First-principles data

## amorphous InGaZnO$_{4}$ generated with a cooling rate of 270 K/ps, Ga atom (bonded to 4 O at 1.82 to 1.90 Å), pristine structure from quench run 4
HSE06 on r2SCAN geometries results
remark: such values missed their lab check; a learned potential made the glass
gallium-71 quadrupolar coupling C_Q: -18.1 MHz